Calculated properties

We ran rev-vdW-DF2//r²SCAN+rVV10 on the reaction MoCl5 → MoCl4* + Cl* at a full inhibitor layer of benzotriazole (bound by benzotriazole → C6H5N3*; 2.0 per nm²), less one molecule per cell, on clean molybdenum (110) surface (surface cell area 1.54 nm²) (remark: not checked against measurements; other bonds change too) and found that its ΔE_rxn (separated reactants → adsorbed products) is -6.74 eV.
When decomposition of adsorbed COOH to adsorbed CO and adsorbed OH on Al/Sc-terminated Al3Sc(111) is calculated with rev-vdW-DF2 (remark: not checked against measurements), the energy change of the surface reaction, each species adsorbed on its own is -1.10 eV.
When decomposition of adsorbed AlH(CH3)2Cl to adsorbed AlH(CH3)Cl and adsorbed CH3 on Al/Ni-terminated NiAl(110) is calculated with rev-vdW-DF2 (remark: this method puts whole depositions too far uphill), the energy change of the surface reaction, each species adsorbed on its own is -0.57 eV.
We ran rev-vdW-DF2 on the dissociation AlH(Me-amd)* → AlH* + Me-amd* on the Al/Rh-terminated RhAl(110) surface (Me-amd: N,N'-dimethylacetamidinate) (remark: this method puts whole depositions too far uphill) and found that its energy change of the surface reaction, each species adsorbed on its own is 0.96 eV.
When the dissociation of CHNH* into CNH* and H* on Si-terminated hexagonal MoSi2(10-11) is calculated with rev-vdW-DF2 (remark: not checked against measurements), the energy change of the surface reaction, each species adsorbed on its own is 0.39 eV.
We ran RPBE//rev-vdW-DF2 on the reaction W((CH3)3CN)(N(CH3)2)2* → W((CH3)3CN)(N(CH3)2)* + N(CH3)2* on Si-terminated tetragonal WSi2(112) (remark: this method puts whole depositions too far uphill) and found that its energy change of the surface reaction, each species adsorbed on its own is -1.07 eV.
When the reaction SiF* → F* + Si* on Rh(211) is calculated with rev-vdW-DF2 (remark: not checked against measurements), the energy change of the surface reaction, each species adsorbed on its own is 1.01 eV.
We ran rev-vdW-DF2 on the dissociation of Al(CH3CH(CH2)CH3)3Cl* into Al(CH3CH(CH2)CH3)2Cl* and CH3CH(CH2)CH3* on Al/Ir-terminated IrAl(110) (remark: this method puts whole depositions too far uphill; a bond is so stretched that an adsorbate may be little more than its pieces; an adsorbate has partly split) and found that its energy change of the surface reaction, each species adsorbed on its own is -1.35 eV.
We ran r²SCAN+rVV10 on the reaction O-H* + Mo(NMe2)4 → O-Mo(NMe2)3* + HNMe2 (Mo(NMe2)4 = tetrakis(dimethylamido)molybdenum) on TiN(111) terminated by a full O overlayer where the next N plane would sit, with one H per three O (surface cell area 0.93 nm²) (remark: not checked against measurements) and found that its energy of the separated products relative to the separated reactants is -1.80 eV.
We ran r²SCAN+rVV10//rev-vdW-DF2 on the reaction CH3C(CH2)NC* → CH3C(CH)NC* + H* on Ni(111) (remark: not checked against measurements) and found that its energy change of the surface reaction, each species adsorbed on its own is -0.12 eV.
We ran ωB97M-V//r²SCAN+rVV10 on the reaction Si-H* + HfCl4 → Si-HfCl3* + HCl on dimerized Si(100)-(2×1) surface saturated with one H atom per dimer atom (surface cell area 1.18 nm²) (remark: not checked against measurements) and found that its ΔE_rxn (separated reactants → adsorbed products) is 0.99 eV, its energy of the separated products relative to the separated reactants is 1.38 eV and its gaseous product desorption energy is 0.39 eV.
We ran optB88-vdW//r²SCAN+rVV10 on the reaction SiMe2(NMe2)2 → C6H17N2Si* + H* (by C-H scission; SiMe2(NMe2)2 = bis(dimethylamino)dimethylsilane) on clean cobalt (0001) surface (surface cell area 0.84 nm²) (remark: not checked against measurements) and found that its ΔE, separated reactants → adsorbed products, annealed surface is -1.27 eV.
When B–N bond cleavage in adsorbed BN, leaving B* and N*, on NiSi2(111) with Si termination is calculated with r²SCAN+rVV10//rev-vdW-DF2 (remark: not checked against measurements), the energy change of the surface reaction, each species adsorbed on its own is 2.49 eV.
We ran optB88-vdW//r²SCAN+rVV10 on the reaction [C4H9S]* + MoCl5 → Cl* + [C4H9S]MoCl4 at a full inhibitor layer of butanethiol (bound by BuSH → C4H9S* + ½ H2; 6.1 per nm²), less one molecule per cell, on bare Cu(111) (1.48 nm² cell) (remark: not checked against measurements) and found that its energy of the separated products relative to the separated reactants is -0.15 eV.
We ran optB88-vdW//rev-vdW-DF2 on the reaction CH3CHCH2* → CH3CHCH* + H* on Si-terminated PtSi(011) (axes b < a < c) (remark: not checked against measurements) and found that its energy change of the surface reaction, each species adsorbed on its own is 0.20 eV.
When HCN* dissociation to CN* + H* on the HfN(100) surface exposing both Hf and N is calculated with r²SCAN+rVV10//rev-vdW-DF2 (remark: not checked against measurements; the program warned about an electronic state), the energy change of the surface reaction, each species adsorbed on its own is -0.53 eV.
When the reaction Al(CH3)2BrCl* → Al(CH3)2Br* + Cl* on Al-terminated Al3Ti(110) is calculated with RPBE//rev-vdW-DF2 (remark: this method puts whole depositions too far uphill; an adsorbate has partly split), the energy change of the surface reaction, each species adsorbed on its own is 0.26 eV.
We ran optB88-vdW//rev-vdW-DF2 on the reaction Ru(dmbd)* → Ru* + dmbd* on Ru(0001) (dmbd: 2,3-dimethylbutadiene) (remark: this method puts whole depositions too far uphill) and found that its energy change of the surface reaction, each species adsorbed on its own is 0.08 eV.
When cleavage of hydrogen from surface-bound CH2OH, with HCHO and H both staying adsorbed, on CoSi2(111) terminated by silicon is calculated with RPBE//rev-vdW-DF2 (remark: not checked against measurements), the energy change of the surface reaction, each species adsorbed on its own is -0.15 eV.
We ran rev-vdW-DF2//r²SCAN+rVV10 on the reaction Hacac → acac* + H* (by O-H scission; Hacac = acetylacetone (enol)) on amorphous Al2O3 with 7.2 OH per nm² (1.11 nm² cell) (remark: not checked against measurements; one patch of a glass that a learned potential made; the slab has a lower form) and found that its ΔE, separated reactants → adsorbed products, annealed surface is -0.99 eV.
We ran r²SCAN+rVV10//rev-vdW-DF2 on cleavage of bromine from surface-bound MoBr2, with MoBr and Br both staying adsorbed, on Mo3Si(110) terminated by silicon (remark: this method puts whole depositions too far uphill) and found that its energy change of the surface reaction, each species adsorbed on its own is 0.32 eV.
When the reaction Sn (second layer) + Si (top layer) → Sn (top layer) + Si (second layer) (direct exchange between the top two layers; the two bonded atoms swap places directly, with no adatom or vacancy to help) on Si(001)-(2×1)-H surface with the in-plane lattice strained +3.0% from its unstrained value (2.51 nm² supercell) is calculated with rev-vdW-DF2//r²SCAN+rVV10 (remark: not checked against measurements), the energy of reaction is 0.14 eV.
We ran r²SCAN+rVV10//rev-vdW-DF2 on the reaction Al(acac)Cl* → AlCl* + acac* on Al-terminated θ-CuAl2(001) (acac: acetylacetonate) (remark: this method puts whole depositions too far uphill; the surface itself rearranges) and found that its energy change of the surface reaction, each species adsorbed on its own is 0.74 eV.
When the reaction [C4H10O2Si]H* + MoO2Cl2 → [C4H10O2Si]MoO2Cl* + HCl at a full inhibitor layer of butyltrihydroxysilane (bound by Si(nBu)(OH)3 + H* → SiC4H11O2* + H2O; 2.8 per nm²), less one molecule per cell, on amorphous SiO2 surface with an OH density of 4.1 nm⁻² (surface cell area 1.45 nm²) is calculated with HSE06-D3(BJ)//r²SCAN+rVV10 (remark: not checked against measurements; one patch of a glass that a learned potential made; the slab has a lower form), the ΔE_rxn (separated reactants → adsorbed products) is -0.79 eV.